DFT results

[BEEF-vdW] HfSnSi2CGe3 (space group Cm, No. 8): formation energy per atom = 0.3 eV per atom
[HSE] intermetallic CaMgAgLa (space group Imm2, No. 44): calculated band gap = 0.0 eV
[GFN1-xTB (tight binding)] ordered PbS0.25Se0.5Te0.25 (space group R3m, No. 160): average volume per atom = 26 Å³ per atom
[SevenNet-l3i5 (machine-learned potential)] intermetallic Rh2Ni3 (space group Immm, No. 71), -1.5% (100) biaxial strain: ΔE vs. the undeformed cell = 6.179 meV atom⁻¹, average in-plane normal stress (+ tensile, − compressive) = -5.247 GPa
[MVS] lithium tetraselenophosphate (space group P-43m, No. 215): CBM effective mass = 0.75 mₑ
[SevenNet-0 (machine-learned potential)] HfZr3Pd6Ag2 (space group I4mm): bulk elastic modulus = 142 GPa
[r²SCAN] hexagonal tungsten monocarbide: DOS near E_F (about ±0.4 eV) = 0.144 states/eV per atom
[GGA-PBEsol] intermetallic TiNbGaAl (space group Pmmm, No. 47): DOS near E_F (about ±0.2 eV) = 0.556 states/eV per atom, average Fermi velocity = 4.822 10⁵ m/s
[HSE] cobalt tribromide (space group C2/m, No. 12): calculated minimum vertical band gap = 2.623 eV
[PET-OMat-S (machine-learned potential)] ordered Sr0.5Ca0.5PbTe0.5Se0.5S (space group Pm, No. 6): bulk elastic modulus = 39 GPa
[GGA-PBEsol] aluminum silicide Al4Si (space group I4/m, No. 87): DOS near E_F (about ±0.2 eV) = 0.396 states/eV per atom
[GGA-PBEsol] calcium lead oxide Ca2Pb3O8 (space group C2/m, No. 12): formation energy per atom = -1.6 eV per atom